Simulation summary

Ir$_{5}$In$_{3}$S$_{12}$ (C2/c, monoclinic), spin-paired calculation / r2SCAN+rVV10 / formation enthalpy -0.5 eV per atom
Rh4Pd5Ge (P4/m) / r2SCAN / formation enthalpy 0.0 eV per atom
Zn$_{4}$Ti (R-3m, rhombohedral) / r2SCAN / formation enthalpy -0.1 eV per atom
Mo$_{2}$BiLu$_{3}$O$_{12}$ (C2, monoclinic) / r2SCAN+U / formation enthalpy -2.8 eV per atom
Zn$_{2}$MgCs$_{2}$Te$_{4}$ (Ibam, orthorhombic) / r2SCAN / formation enthalpy -1.0 eV per atom
BiTcNbLi (F-43m, cubic) / r2SCANh / formation enthalpy -0.1 eV per atom
VTaTiO$_{6}$ (P4$_{2}$nm, tetragonal) / r2SCAN / formation enthalpy -3.1 eV per atom
Zr3GeO (Cmcm) / r2SCAN / formation enthalpy -1.6 eV per atom
Fe8O9 (P-1) / r2SCAN+U / formation enthalpy -1.5 eV per atom
GaRbSi7Te12 (P1, #1) / PBEsol / formation enthalpy -0.1 eV per atom
Ta$_{2}$Sc$_{5}$B$_{12}$ (Immm, orthorhombic) / r2SCAN / formation enthalpy -0.9 eV per atom
Mg$_{6}$LuNaS$_{8}$ (R3m, rhombohedral) / HSE06 / formation enthalpy -1.7 eV per atom
PtSiS (Pbca, orthorhombic) / r2SCAN+rVV10 / formation enthalpy -0.8 eV per atom
Ga$_{2}$ZnLi$_{2}$O$_{5}$ (Cm, monoclinic) / HSE06 / formation enthalpy -2.0 eV per atom
Bi$_{3}$AuSr$_{5}$ (P6$_{3}$/mcm, hexagonal) / r2SCAN+rVV10 / formation enthalpy -1.1 eV per atom
Ti$_{3}$HfN$_{5}$ (Cm, monoclinic) / r2SCAN / formation enthalpy -1.7 eV per atom